Computed values

compound; case; theory; remark; result
Pt + Pb system (two neutral atoms in free space); lowest electronic state found, head-on collision, vs. center-of-mass energy; scalar-relativistic ωB97M-V; not checked against measurements; "distance of closest approach (at 300 eV) 1.057 Å; distance of closest approach (at 1000 eV) 0.802 Å; distance of closest approach (at 3000 eV) 0.602 Å"
Zn/Ti co-doped zinc-blende Al0.67Sc0.33N (4.17% Zn and 4.17% Ti, as fractions of cation sites); fully relaxed, single Al28Sc16Ti2Zn2N48 SQS; r²SCAN; not checked against measurements; lattice constant a 4.555 Å